Computed values

At the optB88-vdW//rev-vdW-DF2 level, the decomposition of surface-bound MoO(OH)Br₂ to surface-bound MoO₂Br₂ and hydrogen adatom on Mo(110) (remark: this method puts whole depositions too far uphill) shows a surface reaction energy ΔE, each adsorbate in its own cell of -1.03 eV. At the RPBE//rev-vdW-DF2 level, the reaction CH3NH* → CH3* + NH* on Ru(10-11) (remark: not checked against measurements) shows a surface reaction energy ΔE, each adsorbate in its own cell of -0.69 eV. At the optB88-vdW//rev-vdW-DF2 level, the decomposition of surface-bound CHCHCHCCCHO to surface-bound CCHCHCCCHO and hydrogen adatom on Rh(211) (remark: not checked against measurements) shows a surface reaction energy ΔE, each adsorbate in its own cell of -0.33 eV.